Computed values

rutile iridium oxide by PBEsol => elastic constant C33 667.0 GPa, elastic constant C44 112.2 GPa, Poisson's ratio (Hill average) 0.344
Hf3Zr3AlPb (R-3) by SevenNet-l3i5 (machine-learned potential) (remark: without LO-TO splitting) => highest zone-center phonon frequency 215 cm-1